According to r2SCAN+rVV10, one Y atom on free-standing monolayer 1H-WS2 with O in place of one S of the upper face (remark: not checked against measurements) has a top-to-bottom penetration barrier (Eb) from the as-landed adsorbed state of 6.16 eV and an energy barrier for penetration through the sheet from below, measured from the landing site of 4.91 eV.